Calculated properties

compound  space group  method  Re εr at 633 nm wavelength  optical dielectric constant (imaginary part, 633 nm)
Ca₂NiCuN  P4/mmm  r²SCAN  2.2  12
TaNiRh  P6₃/mmc  r²SCAN  7.8  17
Ti₄Mo₃Cu  Pmmm  r²SCAN  -3.0  24
MnNi6In  P4/mmm  r²SCAN  -10  28
LaIr₆Ge₃Si  P6̄m2  r²SCAN  12  20
Mg₂ZnGa  P2₁/m  r²SCAN  -15  47
AlGe  Imm2  r²SCAN  8.7  6.7
ZrPt₅As  P4/mmm  r²SCAN  14  29
Sr₃La₃Au₄  Amm2  r²SCAN  -9.0  13
SrMgPd₅P₂  P4/mmm  r²SCAN  -8.6  21
ScZrCu₃  C2/m  r²SCAN  -4.1  17
Ba2PdAu3Sn4  P-4m2  r²SCAN  -4.4  13